DFT results

When substitutional Mg on the Na site (Mg_{Na}) in NaO4I (space group C2/c) (1 of 4 replaced) is calculated with DFT (PBEsol), the substitutional energy is -1.32 eV. When Sb substituting for Te (next to 4 Zn) in HgZn2S2Te (space group P3m1) (1 in 8) is calculated with mBEEF (remark: doubtful: it includes the strain energy of another functional's geometry), the substitutional energy is 1.40 eV. When substitutional Ni on the Al site (Ni_{Al}) in RuAl2 (space group I4/mmm) (1 of 18 replaced) is calculated with MACE-MPA-0+D3(BJ) (machine-learned potential), the substitutional energy is 0.98 eV. When Li substituting for Pd in SrPd2GeP (space group I4mm) (1 in 10) is calculated with r2SCAN meta-GGA, the substitutional energy is -0.09 eV. We ran mBEEF on Nb substituting for Zr (site 1 of 2) in HfZr2TiN4 (space group P4mm) (1 in 8) (remark: doubtful: it includes the strain energy of another functional's geometry) and found that its substitutional energy is 1.52 eV. We ran DFT-LDA on substitutional Bi on the Pt site (Bi_{Pt}) (next to 1 S, 2 Se and 3 Te) in ordered PtSSe0.5Te0.5 (space group Cm) (1 of 12 replaced) (remark: doubtful: it includes the strain energy of another functional's geometry) and found that its substitutional energy is 1.12 eV. We ran r2SCAN meta-GGA on substitutional Sb on the vanadium site (Sb_{V}) in VPt2S6 (space group P-3m1) (1 of 4 replaced) (remark: doubtful: it includes the strain energy of another functional's geometry) and found that its substitutional energy is 1.91 eV. When substitutional Sn on the Lu site (Sn_{Lu}) in fergusonite LuNbO4 (space group C2/c) (1 of 4 replaced) is calculated with PET-OMat-S (machine-learned potential), the substitutional energy is 7.00 eV. We ran DFT (PBEsol) on substitutional Al on the Cr site (Al_{Cr}) in BaCrS2 (space group P4/nmm) (1 of 8 replaced) and found that its substitutional energy is -0.82 eV. When substitutional Ti on the Pd site (Ti_{Pd}) (site 2 of 2) in D022 Pd3In (1 of 24 replaced) is calculated with DFT (PBEsol), the substitutional energy is -0.62 eV. When Zn substituting for Pt in BaPt4Ge12 (space group Im-3) (1 in 8) is calculated with rev-vdW-DF2 (remark: doubtful), the substitutional energy is 1.50 eV. When substitutional Cd on the Cu site (Cd_{Cu}) in ScCuSnS3 (space group P21/m) (1 of 6 replaced) is calculated with HSE06 hybrid DFT, the substitutional energy is 1.65 eV. When Bi substituting for Ti in anti-CdI2-type Ti2O (space group P-3m1) (1 in 18) is calculated with GAM (remark: doubtful: it includes the strain energy of another functional's geometry), the substitutional energy is 3.48 eV. We ran PET-OMat-S (machine-learned potential) on substitutional Sb on the P site (Sb_{P}) (5-fold site) in La2Ir4CuP3 (space group P-4m2) (1 of 9 replaced) and found that its substitutional energy is 1.18 eV. We ran HSE06 hybrid DFT on substitutional Sb on the Pt site (Sb_{Pt}) in FeSi-type PtAl (1 of 16 replaced) and found that its substitutional energy is 4.82 eV. When substitutional B on the C site (B_{C}) (next to 2 W) in YWC2 (space group Pnma) (1 of 16 replaced) is calculated with DFT (PBEsol), the substitutional energy is 0.49 eV.